Calculated properties

| formula | space group | functional | rigidity modulus [GPa] | elastic modulus [GPa] |
|---|---|---|---|---|
| Ga<sub>4</sub>TeSe<sub>3</sub> | Cm | r²SCAN+rVV10 | 18 | 45 |
| L12 Al<sub>3</sub>Hf | - | r2SCAN | 71 | 177 |